Computed values

| compound | symmetry | theory | formation energy [eV/atom] |
|---|---|---|---|
| radium barium palladium telluride (Ra<sub>7</sub>BaPd<sub>2</sub>Te<sub>2</sub>) | P-3m1 | r2SCAN+rVV10 | -0.8 |